| Formula | Symmetry | System | Method | Remark | Surface energy σ [J m-2] |
|---|---|---|---|---|---|
| (11-20) Ti2Cr2CN3 surface | R-3m | d_slab = 5.9 Å | DFT-r2SCAN | doubtful: it includes the strain energy of another functional's geometry | 2.8 |
| (11-20) Ce2In surface | P6_3/mmc | d_slab = 5.4 Å | DFT-r2SCAN | doubtful: it includes the strain energy of another functional's geometry | 0.9 |
| HgCd2 | I4/mmm | (001) surface, 4.3 Å film | DFT (LDA) | doubtful: it includes the strain energy of another functional's geometry | 0.9 |
| (010) FrPbBi surface | Imm2 | d_slab = 14.3 Å | DFT-HSE06 | - | 0.1 |
| (001) CaAuZn2 surface | Cmcm | d_slab = 10.2 Å | BEEF-vdW | doubtful: it includes the strain energy of another functional's geometry | 0.8 |
| (10-10) Mg6Rh2Pd surface | P-3m1 | d_slab = 7.8 Å | MS-B86bl | doubtful: it includes the strain energy of another functional's geometry | 1.4 |
| CaAl2Te4 | I422 | (100) surface, 16.0 Å film | DFT-HSE06 | - | 0.1 |
| (100) Sr3GeO surface | Pnma | d_slab = 3.5 Å | PET-OMAD-S (machine-learned potential) | - | 0.6 |
| (110) Cs2GeBr6 surface | Fm-3m | d_slab = 3.8 Å | HSE03 | doubtful: it includes the strain energy of another functional's geometry | 0.1 |
| (11-20) Au3Cu surface | R-3m | d_slab = 8.5 Å | HSEsol | doubtful: it includes the strain energy of another functional's geometry | 1.3 |
| (110) Co2PtNi2 surface | I4/mmm | d_slab = 5.5 Å | DFT-HSE06 | doubtful: it includes the strain energy of another functional's geometry | 1.3 |
| Co4Ni | Immm | (001) surface, 18.3 Å film | MEAM (force field) | - | 1.9 |
| (0001) Ca2RuZn6 surface | P-3m1 | d_slab = 5.8 Å | DFT-HSE06 | doubtful: it includes the strain energy of another functional's geometry | 0.8 |
| (100) ordered Cd0.4Zn0.6S0.2Se0.8 surface | C2 | d_slab = 4.6 Å | DFT-r2SCAN | - | 0.6 |
| (110) ordered Nb2W0.5Mo2.5 surface | P4/mmm | d_slab = 6.8 Å | SevenNet-0 (machine-learned potential) | - | 2.6 |
| (010) Pb4SnSSe4 surface | C2/m | d_slab = 6.4 Å | MACE-MPA-0 (machine-learned potential) | - | 0.4 |